{"formula": "Sb2Te3 on MoS2", "xc": "HSE06 with r2SCAN's spin-orbit shift", "calculated band gap of the bottom layer [eV]": 2.07, "calculated band gap of the top layer [eV]": 0.718}
{"formula": "vertical WS2/PdS2 heterostructure of monolayers", "xc": "HSE06 with r2SCAN's spin-orbit shift", "calculated band gap of the bottom layer [eV]": 2.21, "calculated band gap of the top layer [eV]": 2.04}
{"formula": "vertical W0.75Mo0.25Se2/WSi2N4 heterostructure of monolayers", "xc": "HSE06 with r2SCAN's spin-orbit shift", "calculated band gap of the bottom layer [eV]": 2.73, "calculated band gap of the top layer [eV]": 1.74}
{"formula": "vertical LaOBr/WSeTe heterostructure of monolayers", "xc": "HSE06 with r2SCAN's spin-orbit shift", "calculated band gap of the bottom layer [eV]": 1.49, "calculated band gap of the top layer [eV]": 5.54}
{"formula": "vertical phosphorene/WS2 heterostructure of monolayers", "xc": "HSE06 with r2SCAN's spin-orbit shift", "calculated band gap of the bottom layer [eV]": 2.04, "calculated band gap of the top layer [eV]": 1.55}
{"formula": "HfS3 on InSe", "xc": "HSE06 with r2SCAN's spin-orbit shift", "calculated band gap of the bottom layer [eV]": 2.39, "calculated band gap of the top layer [eV]": 1.94}
{"formula": "ZrNBr on PtTeS", "xc": "HSE06 with r2SCAN's spin-orbit shift", "calculated band gap of the bottom layer [eV]": 1.23, "calculated band gap of the top layer [eV]": 2.58}
{"formula": "MoO3 on BiOBr", "xc": "HSE06 with r2SCAN's spin-orbit shift", "calculated band gap of the bottom layer [eV]": 3.08, "calculated band gap of the top layer [eV]": 3.04}
{"formula": "WTe2 on WSi2N4", "xc": "HSE06 with r2SCAN's spin-orbit shift", "calculated band gap of the bottom layer [eV]": 2.73, "calculated band gap of the top layer [eV]": 1.14}
{"formula": "vertical GeS/BiOI heterostructure of monolayers", "xc": "HSE06 with r2SCAN's spin-orbit shift", "calculated band gap of the bottom layer [eV]": 2.01, "calculated band gap of the top layer [eV]": 2.38}
{"formula": "vertical GaSe/WSTe heterostructure of monolayers", "xc": "HSE06 with r2SCAN's spin-orbit shift", "calculated band gap of the bottom layer [eV]": 1.65, "calculated band gap of the top layer [eV]": 2.98}
{"formula": "vertical PtSeS/ZrS2 heterostructure of monolayers", "xc": "HSE06 with r2SCAN's spin-orbit shift", "calculated band gap of the bottom layer [eV]": 1.98, "calculated band gap of the top layer [eV]": 2.11}
{"formula": "vertical BiTeBr/PtSSe heterostructure of monolayers", "xc": "HSE06 with r2SCAN's spin-orbit shift", "calculated band gap of the bottom layer [eV]": 2.11, "calculated band gap of the top layer [eV]": 1.41}
{"formula": "vertical In2Se3-oct/MoO3 heterostructure of monolayers", "xc": "HSE06 with r2SCAN's spin-orbit shift", "remark": "unreliable, as it has next to no gap", "calculated band gap of the bottom layer [eV]": 3.04, "calculated band gap of the top layer [eV]": 1.50}
{"formula": "vertical W0.75Mo0.25Te2/GaS heterostructure of monolayers", "xc": "HSE06 with r2SCAN's spin-orbit shift", "calculated band gap of the bottom layer [eV]": 3.30, "calculated band gap of the top layer [eV]": 1.22}
{"formula": "vertical PtSeS/PbI2 heterostructure of monolayers", "xc": "HSE06 with r2SCAN's spin-orbit shift", "calculated band gap of the bottom layer [eV]": 2.54, "calculated band gap of the top layer [eV]": 2.11}
{"formula": "GaS on HfNCl", "xc": "HSE06 with r2SCAN's spin-orbit shift", "calculated band gap of the bottom layer [eV]": 3.37, "calculated band gap of the top layer [eV]": 3.30}
{"formula": "InSe on SnS", "xc": "HSE06 with r2SCAN's spin-orbit shift", "calculated band gap of the bottom layer [eV]": 2.13, "calculated band gap of the top layer [eV]": 2.39}
{"formula": "vertical YOBr/PtTe2 heterostructure of monolayers", "xc": "HSE06 with r2SCAN's spin-orbit shift", "calculated band gap of the bottom layer [eV]": 0.646, "calculated band gap of the top layer [eV]": 5.89}
{"formula": "PtS2 on TiNBr", "xc": "HSE06 with r2SCAN's spin-orbit shift", "calculated band gap of the bottom layer [eV]": 1.60, "calculated band gap of the top layer [eV]": 2.62}
{"formula": "vertical Ca(OH)2/HgI2 heterostructure of monolayers", "xc": "HSE06 with r2SCAN's spin-orbit shift", "calculated band gap of the bottom layer [eV]": 2.56, "calculated band gap of the top layer [eV]": 5.13}
{"formula": "vertical HfSe3/SiH heterostructure of monolayers", "xc": "HSE06 with r2SCAN's spin-orbit shift", "calculated band gap of the bottom layer [eV]": 2.91, "calculated band gap of the top layer [eV]": 1.05}
{"formula": "MgCl2 on HfS2", "xc": "HSE06 with r2SCAN's spin-orbit shift", "calculated band gap of the bottom layer [eV]": 2.01, "calculated band gap of the top layer [eV]": 7.44}
{"formula": "vertical PbO/PtSe2 heterostructure of monolayers", "xc": "HSE06 with r2SCAN's spin-orbit shift", "calculated band gap of the bottom layer [eV]": 1.74, "calculated band gap of the top layer [eV]": 3.56}